Computed values

Compound & Symmetry & System & Method & Remark & Result \\
\hline
bare Au(111) & - & ordered monolayer of the alcohol C10H5F17O (R-OH → RO* + ½ H2, R = 1H,1H,2H,2H-perfluorodecyl), 2.75 molecules per nm², 1 per cell & BEEF-vdW on rev-vdW-DF2 geometries & this kind of calculation missed its lab check; such changes were mostly too negative; without the herringbone reconstruction & work function shift ΔΦ on coating 0.74 eV \\
Pd$_2$Al$_3$ & No. 164 & free-standing wire, 0.58 nm across and running along [2$\bar{1}$$\bar{1}$0],, 7 atoms per unit cell, composition Al$_4$Pd$_3$ & r2SCAN & - & mean relative bond-length change Δd/d$_0$ on relaxing the ideal bulk-truncated structure -1.6 %; maximum transverse internuclear separation d$_{max}$ in the wire 4.4 angstrom \\
amorphous indium gallium oxide with an atomic In:Ga ratio of 1:2 & - & O atom (bonded to 3 Ga; 3.71 Å from the defect) at interstitial H (charge -1; as a hydroxyl; nearest metals Ga at 2.5 Å, In at 2.7 Å, Ga at 2.8 Å, Ga at 3.0 Å and In at 3.1 Å) & r2SCAN & not checked against measurements; a learned potential made the glass; metals trap two of the electrons, and in HSE06 such forms are almost never as stable as charge +1; without the cell's charged background, about 0.2 eV higher per unit of positive charge; with the core hole its sign may differ & initial-state ΔBE(O 1s) vs. the O mean in the defect-free film 0.84 eV; change in the atom's initial-state O 1s binding energy on introducing the defect -0.12 eV \\
Ga$_2$O$_3$ in the amorphous state & - & O atom (bonded to 3 Ga at 1.83 to 2.00 Å) (the higher in coupling of 2 such), pristine, quenched model 7 & LAK on r²SCAN geometries & such values missed their lab check; a learned potential made the glass & ¹⁷O C_Q 4.64 MHz \\
bare CoSi2(111), ending in a Si-Co-Si trilayer & - & Sn atom (bonded to 2 Cl, and to Si of the surface) of intact adsorbed SnCl4, coverage 0.91 per nm² & r²SCAN ΔSCF on r²SCAN+rVV10 geometries & its lab check passed, but had no case like this; partly dissociated, with a bond stretched by over 18%; its calibration, in a metal, may not carry over; at best metastable, as a reacted form is lower & BE(Sn 3d5/2) relative to the Fermi edge with single-line experimental calibration 486.28 eV \\
Ge(100)-(2×1):H, one H per surface dimer atom & - & reaction Ge-H* + SiCl4 → Ge-Cl* + SiHCl3 (ligand's swap with surface hydrogen), 1.28 nm² supercell & ωB97M-V//r²SCAN+rVV10 & not checked against measurements & surface reaction barrier from the adsorbed reactant, E$_{act}$ 1.68 eV; transition-state energy relative to the separated reactants 1.23 eV; reverse barrier from the adsorbed products 1.52 eV; max(E$_j$ − E$_i$) over all states i and later states j of the reaction path, including the desorbed state 1.68 eV \\
reaction SiH3CH3* → CH3* + SiH3* on Si-terminated tetragonal MoSi2(112) precovered with 6.5 CH3 per nm² & - & supercell area of 1.24 nm² & r²SCAN+rVV10//rev-vdW-DF2 & the same calculation in rev-vdW-DF2 missed its lab check on clean surfaces' barriers; the surface itself rearranges; the layer rearranges into a higher form than its reference, and a lower one may exist; the layer has a lower arrangement that the search missed; the barrier may be far too high, as the path may not begin at the reactant's lowest pose; counts from the reactant's rearranged layer; the top may be too high, as its layer is in a higher form than the reactant's; may include a further rebuilding of the surface & reverse barrier height, E$_b$,rev, from products at infinite separation on the surface 2.33 eV \\
one Br atom on free-standing graphene with a four-atom hole (one C and its three neighbours) whose 6 rim atoms each carry one H & - & at the landing position & RPBE-D3(0) on r²SCAN+rVV10 geometries & - & total magnetic moment μ$_{tot}$ (spin contribution) 1 Bohr magnetons \\
[Hf(C$_6$H$_{12}$NO$_3$)(OH)(H$_2$O)$_2$]⁰(aq) & - & capped octahedral, singlet, ligand bound by 3 alcohol O and 1 amine N; ligand, in any protonation state: triethanolamine & ωB97M-V/SMD//B3LYP-D4 with no outer waters & - & highest occupied MO energy -9.443 eV; energy of the lowest unoccupied molecular orbital (which may be diffuse) 0.699 eV; ΔE$_{solv}$ (continuum model) -131.4 kJ mol⁻¹; molecular electric dipole moment 6.41 D \\
densified vitreous SiO$_2$ & - & reaction Si-O + H2 → Si-H + H-O of one molecule with one Si-O bond, a single typical 1.61 Å bond between the attacked Si (bound to 4 O) and the leaving O (bound to 2 Si, bond angle 142°) & PBE0-D3(BJ) on r²SCAN+rVV10 geometries & the same calculation in r2SCAN+rVV10 missed its lab check on reaction energies; the glass is a bond-switching model & energy of the product minus that of the free molecule plus the empty glass 1.67 eV \\
aqueous-phase oxidation of the Ge-Ge bond of GeH$_2$(GeH$_3$)-GeH$_3$ (Ge cluster model) by H$_2$O$_2$ + F⁻ & - & one-step oxidation by 1 molar preassociated etchant with 3 added explicit waters & ωB97M-V/C-PCM//B3LYP-D4 & this method missed its lab check; ωB97M-V's barriers for Ge and SiGe are far above those from measured etch rates & maximum Gibbs energy rise from the reactants or any minimum to a later transition state at 25 °C 161.2 kJ mol⁻¹; log10 of the reaction rate per bond in 1/s from the Eyring equation at 25 °C with the preassociated etchant complex at 1 M -15.5 \\
β-Si3N4(10-10) with 4.5 NH2 and 4.5 NH per nm² & - & band of the Si-N stretch of NH2 bonded to Hf and Si (mixed with the rock of NH2 bonded to Hf and Si; one mode per cell) at the reacting site after the step N-H* + HfCl4 → N-HfCl3* + HCl, 1.3 nm² cell & r²SCAN+rVV10 & such values missed their lab check in r2SCAN+rVV10; the product may have lower forms & harmonic normal-mode frequency 716 cm-1 \\
H interstitial in amorphous In-Hf-Zn-O (In:Hf:Zn = 3:1:2) & - & sample average & DD-PBE0 + transition-state theory with r²SCAN prefactors & a learned potential made the glass; the activation energy is too high, to judge by measurements on In-Ga-Zn oxides & log10 of the defect diffusivity in cm²/s, charge +1, 100 °C -18.8; log10 of the defect diffusivity in cm²/s, charge +1, 200 °C -15.1; log10 of the defect diffusivity in cm²/s, charge +1, 300 °C -12.7; log10 of the defect diffusivity in cm²/s, charge +1, 400 °C -11.1 \\
zinc-blende gallium arsenide & No. 216 & C–Ga defect pair (C$_\text{As}$–Ga$_\text{As}$), charge 0, spin 1/2, about Cs symmetry, nucleus: Ga with 4 As at 2.45 to 2.46 Å, 6.17 Å from the atom with the most spin, mean of 2 alike & PBEsol on HSE06 geometries & probably depends on the cell's size & integrated spin magnetization in the atom's Voronoi volume 0.017 electrons \\
interstitial H near the interfaces of the Hf$_{0.5}$Zr$_{0.5}$O$_2$/SiO$_2$ stack on Si(001) & - & SiO$_2$ on the top face of Si(001), in the amorphous SiO$_2$ 1.3 Å from interface 1, 1-fold Si-coordinated at charge +1, 1-fold at charge -1 & HSE06 & one site in one model; its depth differs with its charge & net spin polarization N↑ − N↓ in charge state -1 0.00 Bohr magnetons; shortest bond distance from the H atom, to a neighbouring Si, charge state -1 1.446 angstrom; intrinsic atomic orbital (IAO) partial charge of H in charge state -1 -0.16 e \\
corundum (aluminum oxide) & - & C–H defect pair (C$_\text{O}$–H$_\text{i}$), spin magnetic moments of 1 and 0 μB in charge states 0 and -1, respectively & HISS & this method missed its lab check & acceptor ionization energy (0/1-) 4.30 eV; trap depth E$_c$ − E$_t$ (0/1-) 5.14 eV \\